Computed values

diamond-cubic Ge (space group Fd-3m), Ga on Ge's site next to In on Ge's site, net spin 1 μB at charge -1 and 0 μB at charge -2 / DD-r2SCAN (remark: the pair isn't bound at some charges) / (−1/−2) double acceptor level above the valence band: 0.38 eV / (−1/−2) double acceptor level below the conduction band: 0.32 eV
wet-etch step in which OH⁻(aq) breaks the Si-Si bond of SiF3-Si(GeH3)3 (cluster model of SiGe), 3 further explicit waters, etchant at 1 mol/L, associative path / ωB97M-V/SMD//B3LYP-D4 (remark: this method missed its lab check) / free energy of activation from the separated reactants to the first transition state at 25 °C (Si–O bond formation with 2 hydrogen transfers): 40.6 kJ/mol / free energy of intermediate 1 (adduct) at 25 °C with respect to the separated reactants: -70.3 kJ/mol / ΔG_TS2 relative to the free reactants (Si-O bond forming, T = 25 °C): -36.0 kJ/mol / ΔG of the second intermediate vs. separated reactants (adduct, 25 °C): -37.8 kJ/mol / ΔG(TS3) vs. separated reactants, Si–Si bond breaking, T = 25 °C: -21.3 kJ/mol / ΔG(INT3) vs. separated reactants (bond broken, new group on the center, 25 °C): -42.0 kJ/mol
MgF2 (space group P42/mnm), rutile-type structure, in tension along [100], other stresses relaxed / HSE06 on r2SCAN geometries (remark: the same calculation in r2SCAN missed its lab check) / ideal tensile strength (ITS) estimate at the critical strain from r2SCAN: 15.5 GPa
alpha-aluminum fluoride (space group R-3c, no. 167), Ag_i center / DD-RSH-CAM (remark: a lower state may be missing; the guest may have taken a host atom's site; a further charge may be stable; this method missed its lab check) / lowest charge state that is stable: -1 e